diamond (C), As-vacancy pair (As_C–V_C), charge +1, spin 1, about D3d symmetry, nucleus: As with 6 C at 2.02 Å, part of the defect, 2.02 Å from the atom with the most spin by PBEsol on HSE06 geometries -> ⁷⁵As NQCC 59.0 MHz, spin density integrated over the atom's Voronoi cell 0.025 electrons
a (110) superlattice of rutile TiO2 and GeO2, 3 and 1 cation planes in turn, stress-free, space group Pmmm by GGA-PBEsol (remark: not checked against measurements) -> lowest zone-centre optical mode frequency (48-atom cell, LO–TO splitting neglected) 40 cm^-1, highest Γ-point optical phonon frequency (48-atom cell, without LO-TO splitting) 806 cm^-1
gas-phase dissociative ionization e⁻ + Zr(NH2)2(NMe2) → Zr(NH2)2 + NMe2⁺ + 2 e⁻ by B2GP-PLYP-D3(BJ)//ωB97X-D3(BJ) (remark: not checked against measurements; a ground state's spin is unsure; the ion is taken intact, though it has a lower isomer) -> thermodynamic threshold energy at 0 K 12.96 eV
amorphous In-Ga-O with In:Ga = 3:1, O atom (bonded to 2 In and 1 Ga; 3.33 Å from the defect) at an O vacancy (charge 0; the missing O was bonded to 2 In and 2 Ga; nearest metals Ga at 1.8 Å, In at 1.9 Å, Ga at 2.2 Å, In at 2.7 Å and Ga at 3.3 Å) by r²SCAN (remark: such values missed their lab check; a learned potential made the glass; it may ionize in a larger cell) -> ¹⁷O QCC (C_Q) 5.91 MHz, electric field gradient asymmetry parameter 0.51
thermal ALD cycle Ir(acac)(CO)₂ / purge / O₃ / purge for Ir on Ir(111), doses: 10 Pa for 2 s then 100 Pa for 10 s, with 5 s purges, acac: acetylacetonate by a mean-field microkinetic model on r²SCAN+rVV10//rev-vdW-DF2 (worse than guessing on published processes) (remark: this model missed its lab check; the model has no sink for the precursor's carbon, so any that stays limits growth; saturation is unsure, as dense layers rebuild the surface; unlimited, CVD-like growth from an endless supply of gas, with solid C favoured) -> net Ir GPC at 400 °C 11 atoms/nm²
low-density a-InGaZnO₄ (ρ = 4.75 g/cm³), O atom (bonded to 2 In and 1 Zn; 3.25 Å from the defect) at interstitial H (charge -1; as a hydroxyl; nearest metals Ga at 2.4 Å, Zn at 2.7 Å, In at 2.7 Å, In at 2.9 Å and Ga at 2.9 Å) by r²SCAN (remark: such values missed their lab check; a learned potential made the glass; it may ionize in a larger cell; metals trap two of the electrons, and in HSE06 such forms are almost never as stable as charge +1) -> ¹⁷O QCC (C_Q) 5.05 MHz, electric field gradient asymmetry parameter 0.44
polar Pca2₁ phase of HfO₂ with 3.12 cat.% Mg and compensating vacancies on 1.56% of O sites, (001) epitaxial film, +2% biaxial strain, alloy modeled by one Hf₃₁MgO₆₃ SQS by r²SCAN+rVV10 -> effective coordination number of magnesium 5.1, mean bond length around Mg 2.094 Å, effective coordination number of hafnium 6.6, mean bond length around Hf 2.139 Å, effective coordination number of oxygen 3.4, mean bond length around O 2.138 Å
amorphous mixed oxide of indium, gallium and zinc in the atomic proportions 5:1:6, interstitial H (charge 0; with a neutral H atom or a hole on O) by HSE06 on r²SCAN geometries (remark: not checked against measurements; a learned potential made the glass; such forms are almost never the stable ones; most sites ionize in HSE06) -> standard deviation of the full EPR spectrum due to In, Ga and H hyperfine coupling, averaged over 10 sites 18.0 mT, second-moment width √M2 of the whole EPR spectrum from In, Ga and H hyperfine couplings (lowest of 10 sites) 9.5 mT, standard deviation σ of the entire electron paramagnetic resonance spectrum due to indium, gallium and hydrogen hyperfine splittings, largest of 10 sites 27.1 mT, 1σ dispersion across 10 sites of the root-mean-square width of the complete electron paramagnetic resonance spectrum from In, Ga and H hyperfine couplings 5.4 mT
monoclinic (P21/c) ZrO2 with Sc on 6.25% of the cation sites and compensating vacancies on 1.56% of the O sites, clamped to the polar phase's (001) plane at +2% biaxial strain, in its own lowest orientation, one quasi-random Zr30Sc2O63 cell by r²SCAN+rVV10 -> effective coordination number of scandium 6.2, mean bond length around Sc 2.127 Å, effective coordination number of zirconium 6.6, mean bond length around Zr 2.137 Å, effective coordination number of oxygen 3.4, mean bond length around O 2.139 Å
NH₂/H-terminated Si(100)-(2×1) (one of each per dimer, all NH₂ on the same side of the dimer row), reaction Si-H* + SiMe3(NMe2) → Si-NMe2* + SiHMe3 (SiMe3(NMe2) = (dimethylamino)trimethylsilane), A = 1.18 nm², P = 10 Pa by transition-state theory on HSE06-D3(BJ)//r²SCAN+rVV10 (remark: r2SCAN+rVV10 missed its lab check on sticking probabilities; a higher saddle may lie on the way; an unconfirmed saddle; from a constrained structure, not a true saddle; with estimated vibrations) -> log10 of the net rate per site in s⁻¹ at 150 °C, ignoring competing reactions -14.6, log10 of the net rate per site in s⁻¹ at 250 °C, ignoring competing reactions -12.6, log10 of the net rate per site in s⁻¹ at 350 °C, ignoring competing reactions -11.1, log10 of the net rate per site in s⁻¹ at 450 °C, ignoring competing reactions -10.1
dissociative electron attachment to gas-phase ReOF₄ yielding ReOF₃⁻ + F by r²SCAN-D4//ωB97X-D3(BJ) (remark: not checked against measurements) -> thermodynamic threshold energy at 0 K 2.20 eV
a 5-layer stack of WSe2 in AbA CaC AbA CaC AcA stacking, sites lettered from the bottom, anions in capitals by HSE06 on r²SCAN+rVV10 geometries (remark: not checked against measurements) -> calculated band gap 1.64 eV
amorphous mixed oxide of indium, gallium and zinc in the atomic proportions 2:1:1, In atom (bonded to 5 O; 3.30 Å from the defect) at interstitial H (charge +1; as a hydroxyl; nearest metals Zn at 2.5 Å, In at 2.7 Å, In at 2.8 Å, In at 3.2 Å and In at 3.2 Å) by r²SCAN (remark: not checked against measurements; a learned potential made the glass; without the cell's charged background, about 0.2 eV higher per unit of positive charge; with the core hole its sign may differ) -> In 1s binding energy shift without final-state effects, relative to the In average in the defect-free film -0.15 eV, In 1s binding energy shift without final-state effects, relative to the same atom in the absence of the defect -0.04 eV
H-transfer step from adsorbed HCOOH to the Ni(111) surface, HCOOH* → HCOO* + H* by RPBE//rev-vdW-DF2 -> intrinsic activation energy of the surface step, from the adsorbed reactant 0.45 eV, ETS relative to the gas-phase reactant 0.40 eV
the gas-phase dissociative electron attachment e⁻ + TiClBr → TiCl + Br⁻ by ωB97M-V//ωB97X-D3(BJ) (remark: not checked against measurements) -> thermodynamic threshold energy at 0 K 1.06 eV
gaseous AlBr3(C2H4), name: tribromo(ethylene)aluminium by binary-encounter-Bethe (BEB) theory on Hartree-Fock orbitals with an ωB97M-V threshold (remark: not checked against measurements) -> total electron-impact ionization cross section at 100 eV 17.9 Å², total electron-impact ionization cross section at 200 eV 13.5 Å², total electron-impact ionization cross section at 500 eV 7.61 Å², total electron-impact ionization cross section at 1000 eV 4.53 Å²
clean (110) surface of RuAl, C atom (bonded to H, 2 C and Ru; C-C 1.44 to 1.46 Å, C-Ru 2.12 Å; one of 2 alike) of intact adsorbed Ru(EtCp)2, 1.00 nm⁻² coverage by RPBE ΔSCF on r²SCAN+rVV10 geometries (remark: not checked against measurements; partly dissociated, with a bond stretched by over 18%; at best metastable, as a reacted form is lower) -> C 1s XPS chemical shift vs. C bonded to H, 2 C and Ru in the free Ru(EtCp)2 molecule (non-hydrogen neighbours at 1.43, 1.43 and 2.18 Å), after addition of the work function of the adsorbate-free surface -0.96 eV
bare Ru(0001), reaction [C6H17N2Si]* + Ta(NMe2)5 → NMe2* + [C6H17N2Si]Ta(NMe2)4* (Ta(NMe2)5 = pentakis(dimethylamido)tantalum) at a full inhibitor layer of bis(dimethylamino)dimethylsilane (bound by SiMe2(NMe2)2 → SiC6H17N2* + ½ H2; 1.9 per nm²), 1.57 nm² cell, gas at 10 Pa by transition-state theory on optB88-vdW//r²SCAN+rVV10 (remark: not checked against measurements; from a constrained structure, not a true saddle; the final products' energy is unknown; with estimated vibrations) -> log10 of the net rate per site in s⁻¹ at 150 °C, ignoring competing reactions -35.7, log10 of the net rate per site in s⁻¹ at 250 °C, ignoring competing reactions -30.2, log10 of the net rate per site in s⁻¹ at 350 °C, ignoring competing reactions -26.4
reaction AsH₂(NCO)(g) + e⁻ → AsH₂⁻(g) + NCO(g) by r²SCAN-D4//ωB97X-D3(BJ) (remark: not checked against measurements) -> thermodynamic threshold energy at 0 K 1.88 eV
Cr on B's site in free-standing monolayer h-BN by r²SCAN+rVV10 (remark: depends on the cell's size; not checked against measurements) -> defect formation energy (DFE) at q = 0 vs. Cr(bcc) and B(α) 4.63 eV
gas-phase reaction SiCl3(CH2CH2CH3) + cyclo[NHSiH2NHSiH2] → SiCl2(CH2CH2CH3)(cyclo[NSiH2NHSiH2]) + HCl, second reactant: a molecular model of a silazane ring of two Si; surface modeled: silicon nitride by r²SCAN-D4//ωB97X-D3(BJ) (remark: not checked against measurements; a structure keeps a stray imaginary mode) -> ΔrH(298 K) 1.9 kJ/mol
hydroxylated α-cristobalite SiO₂(101) (single silanols, 4.9 OH/nm²), band of the bend of CH bonded to two C and Hf (mixed with the bend of OH bonded to Si; the 5th highest in wavenumber of 6 such; 3 modes per cell) at the reacting site after the step O-Hf(C5H5)(NMe2)2* → O-HfH(C5H5)(NMe2)* + MeN=CH2 (earlier: HfCp(NMe2)3 binds at O-H and loses NMe2 as HNMe2), computational cell 1.6 nm² in area by GGA-PBEsol (remark: not checked against measurements; the product may have lower forms) -> out-of-plane IR intensity per cell 67 km/mol
amorphous mixed oxide of indium, gallium and zinc in the atomic proportions 2:1:2, In atom (with a share of the trapped electrons; neighbours O at 2.12, 2.13, 2.16 and 2.26 Å; nearest metal Zn at 3.07 Å; 1.88 Å from the defect) at an O vacancy (charge 0; the missing O was bonded to 3 In; nearest metals In at 1.8 Å, In at 1.9 Å, In at 2.5 Å, In at 3.2 Å and Zn at 3.5 Å) by HSE06 on r²SCAN geometries (remark: such values missed their lab check, which had only other elements; a learned potential made the glass) -> nuclear quadrupole interaction constant C_Q(¹¹⁵In) -68 MHz, electric field gradient asymmetry parameter 0.65
monoclinic HfO2 (P21/c), Br on O's site, in its lowest form at each charge by HSE06 (remark: not checked against measurements) -> V_rel (q = 0) 8.9 Å³